First-principles data

Compound	Symmetry	Theory	Result
ScHfCoCu	F-43m	r²SCAN	Sc 3d contribution to N(EF) in states per eV per Sc atom 0.52; Hf 5d contribution to N(EF) in states per eV per Hf atom 0.71; Co 3d contribution to N(EF) in states per eV per Co atom 0.23; Cu 3d contribution to N(EF) in states per eV per Cu atom 0.14
HfMn₄Ta	P6̄m2, no. 187	r²SCAN	Hf 5d contribution to N(EF) in states per eV per Hf atom 0.43; Ta 5d contribution to N(EF) in states per eV per Ta atom 0.56; Mn 3d contribution to N(EF) in states per eV per Mn atom 0.38
Sr2CaLaTe4	P2/m	r2SCAN+rVV10	Sr 4d contribution to N(EF) in states per eV per Sr atom 0.33; Ca 3d contribution to N(EF) in states per eV per Ca atom 0.23; La 5d contribution to N(EF) in states per eV per La atom 1.10; La 4f contribution to N(EF) in states per eV per La atom 0.14; Te 5s contribution to N(EF) in states per eV per Te atom 0.002; Te 5p contribution to N(EF) in states per eV per Te atom 0.037
Rb₄Sc₃Se₈U	R3̄m, no. 166	r2SCAN+rVV10	Sc 3d contribution to N(EF) in states per eV per Sc atom 0.11; U 6d contribution to N(EF) in states per eV per U atom 0.078; U 5f contribution to N(EF) in states per eV per U atom 0.52; Se 4p contribution to N(EF) in states per eV per Se atom 0.017
HfNbZr₃	P1̄, no. 2	r²SCAN	Hf 5d contribution to N(EF) in states per eV per Hf atom 0.94; Zr 4d contribution to N(EF) in states per eV per Zr atom 1.01; Nb 4d contribution to N(EF) in states per eV per Nb atom 1.17
Cu₂Ni₉Zn	P4/mmm, no. 123	r²SCAN	Ni 3d contribution to N(EF) in states per eV per Ni atom 0.82; Cu 3d contribution to N(EF) in states per eV per Cu atom 0.26; Zn 3d contribution to N(EF) in states per eV per Zn atom 0.020
Ga₂Pt₃Sb	Cmcm, no. 63	r²SCAN	Pt 5d contribution to N(EF) in states per eV per Pt atom 0.25; Ga 4s contribution to N(EF) in states per eV per Ga atom 0.071; Ga 4p contribution to N(EF) in states per eV per Ga atom 0.35; Sb 5s contribution to N(EF) in states per eV per Sb atom 0.084; Sb 5p contribution to N(EF) in states per eV per Sb atom 0.47
AgNRhSr₂	P4/mmm, no. 123	r²SCAN	Sr 4d contribution to N(EF) in states per eV per Sr atom 0.46; Rh 4d contribution to N(EF) in states per eV per Rh atom 0.44; Ag 4d contribution to N(EF) in states per eV per Ag atom 0.018; N 2p contribution to N(EF) in states per eV per N atom 0.27
rhombohedral perovskite NiO₃Pr	-	r2SCAN+U	Pr 5d contribution to N(EF) in states per eV per Pr atom 0.008; Ni 3d contribution to N(EF) in states per eV per Ni atom 0.18; O 2p contribution to N(EF) in states per eV per O atom 0.14
ZrIrB4	Pbam	r²SCAN	Zr 4d contribution to N(EF) in states per eV per Zr atom 0.69; Ir 5d contribution to N(EF) in states per eV per Ir atom 0.61; B 2p contribution to N(EF) in states per eV per B atom 0.13
La3Zn2Al7	R-3m	r²SCAN	La 5d contribution to N(EF) in states per eV per La atom 0.47; La 4f contribution to N(EF) in states per eV per La atom 0.072; Zn 3d contribution to N(EF) in states per eV per Zn atom 0.007; Al 3p contribution to N(EF) in states per eV per Al atom 0.13
Heusler GaNi₂Ta	-	r²SCAN	Ni 3d contribution to N(EF) in states per eV per Ni atom 0.49; Ta 5d contribution to N(EF) in states per eV per Ta atom 0.62; Ga 4s contribution to N(EF) in states per eV per Ga atom 0.012; Ga 4p contribution to N(EF) in states per eV per Ga atom 0.19